Simulation summary

compound & system & theory & remark & quadrupole coupling C_Q of ⁷¹Ga [MHz] & field-gradient asymmetry η \\
\hline
a-InGaZnO$_{4}$ (low density, 4.75 g/cc) & Ga atom (neighbours O at 1.83, 1.84 and 1.84 Å; H at 1.60 Å; nearest metal Zn at 2.94 Å; 1.6 Å from the defect) at an O vacancy holding one H (charge -1; as H on metal; the missing O was bonded to 1 Ga and 3 Zn; nearest metals Ga at 1.7 Å, Zn at 1.8 Å, Zn at 2.1 Å, Ga at 3.7 Å and In at 3.7 Å) & HSE06 on r2SCAN geometries & such values missed their lab check; a learned potential made the glass; it may ionize in a larger cell; metals trap two of the electrons, and in HSE06 such forms are almost never as stable as charge +1 & 15.9 & 0.61 \\